First-principles data

Compound & Space group & System & Theory & Remark & Result \\
\hline
Sr₂Bi₃ & Pnna & (001) surface, thickness t = 6.6 Å & DFT (r2SCAN) & - & density of states within about 0.2 eV of the Fermi energy 0.590 states/eV per atom \\
Ta₂WMoP₄ & P6̄m2 & (112̄0) surface, thickness t = 4.9 Å & DFT (PBEsol) & - & density of states within about 0.2 eV of the Fermi energy 0.625 states/eV per atom \\
YNiIn & P6̄2m & - & r2SCAN+rVV10 & doubtful & density of states within about 0.2 eV of the Fermi energy 0.709 states/eV per atom \\
Y₅Zn & P4/mmm & - & vdW-DF-C09 & - & density of states within about 0.2 eV of the Fermi energy 1.265 states/eV per atom \\
Mn2AlSi & P4/mmm & (110) surface, 8.1 Å film & MS-PBEl & - & density of states within about 0.2 eV of the Fermi energy 0.547 states/eV per atom; DOS spin polarization near EF -9.07 %; maximum atom-resolved spin moment 2.589 μ_B \\
AgCu₂Zn₃ & P4/mmm & (110) surface, thickness t = 8.0 Å & WC & doubtful & density of states within about 0.2 eV of the Fermi energy 0.396 states/eV per atom \\
Co₃Ni₂Si₅ & P4/mmm & - & hybrid DFT (HSE06) & - & density of states within about 0.2 eV of the Fermi energy 0.363 states/eV per atom \\
TiV₂ & P6₃/mmc & (101̄0) surface, thickness t = 13.0 Å & DFT (PBEsol) & - & density of states within about 0.2 eV of the Fermi energy 1.646 states/eV per atom \\